* isolated Tc⁰–W⁰ atom pair, best candidate found for the electronic ground state: scalar-relativistic r²SCAN highest occupied orbital energy (0.8 Å apart) -3.58 eV, highest occupied orbital energy (0.9 Å apart) -3.58 eV, highest occupied orbital energy (1 Å apart) -3.48 eV, highest occupied orbital energy (1.1 Å apart) -3.40 eV, highest occupied orbital energy (1.2 Å apart) -3.45 eV, highest occupied orbital energy (1.3 Å apart) -3.49 eV
* isolated Au⁰–Tl⁰ atom pair, best candidate found for the electronic ground state: scalar-relativistic r²SCAN highest occupied orbital energy (1.6 Å apart) -4.06 eV, highest occupied orbital energy (1.8 Å apart) -4.64 eV, highest occupied orbital energy (2 Å apart) -5.01 eV, highest occupied orbital energy (2.2 Å apart) -5.23 eV, highest occupied orbital energy (2.4 Å apart) -5.31 eV